First-principles data

Within MACE-MPA-0 (machine-learned potential), triclinic Sc2BaS4O12 [P-1] (remark: without LO-TO splitting) is found to have a highest-frequency Γ mode without LO–TO splitting of 948 cm-1.
Within DFT-PBEsol, rhombohedral Al4BP5 [R3m] (remark: without LO-TO splitting) is found to have a highest-frequency Γ mode without LO–TO splitting of 704 cm-1.
Ta6W [C2/m] was studied in EAM (force field) (remark: without LO-TO splitting), where its highest-frequency Γ mode without LO–TO splitting equals 170 cm-1.
Within SevenNet-0 (machine-learned potential), hexagonal WMnN2 [P6_3/mmc] (remark: without LO-TO splitting) is found to have a highest-frequency Γ mode without LO–TO splitting of 603 cm-1.
rhombohedral ZnSiCl6 [R-3] was studied in PET-MAD-S 1.6 (machine-learned potential) (remark: without LO-TO splitting), where its highest-frequency Γ mode without LO–TO splitting equals 362 cm-1.
Within PET-MAD-S 1.6 (machine-learned potential), orthorhombic Sn3HgTeSe3 [Amm2] (remark: without LO-TO splitting) is found to have a highest-frequency Γ mode without LO–TO splitting of 157 cm-1.
trigonal NbTaCa4O9 [P3c1] was studied in MACE-MPA-0 (machine-learned potential) (remark: without LO-TO splitting), where its highest-frequency Γ mode without LO–TO splitting equals 727 cm-1.
Within PET-OMat-S (machine-learned potential), orthorhombic Ni5Si [Cmmm] (remark: without LO-TO splitting) is found to have a highest-frequency Γ mode without LO–TO splitting of 319 cm-1.
cubic NbPbO3 [Pm-3m] was studied in DFT-PBEsol (remark: without LO-TO splitting), where its highest-frequency Γ mode without LO–TO splitting equals 552 cm-1.